First-principles data

C2 N2 Ni1 S1 Se1 (Cm, monoclinic) / LDA / net magnetization 0.2 Bohr magnetons per atom